compound & symmetry & system & theory & result \\
\hline
Ge$_3$SSe$_3$Sn & Pm & - & r2SCAN+rVV10 & calculated largest E$_g$ near the Fermi energy 0.953 eV; calculated energy gap between occupied and unoccupied states 0.953 eV \\
Cu$_4$MgSn & F-43m & - & DFT-PBE & electronic DOS in a window of about ±0.4 eV centered on the Fermi energy 0.191 states/eV per atom \\
YB2C2 & P4/mbm & Cl substituting for B, 1 in 16 & RPBE & electronic DOS in a window of about ±0.4 eV centered on the Fermi energy 0.150 states/eV per atom \\
C$_3$Ta$_2$Zr(10-10) surface & P-3m1 & t$_{film}$ = 8.3 Å & DFT-PBE & electronic DOS in a window of about ±0.2 eV centered on the Fermi energy 0.336 states/eV per atom \\